DFT results

Task: estimate the DFT (PBEsol) result for SrBi2O6 (P-31m) (+1.5% uniaxial strain along [0001]) (remark: without LO-TO splitting).
Answer: highest-frequency Γ mode without LO–TO splitting 555 cm^-1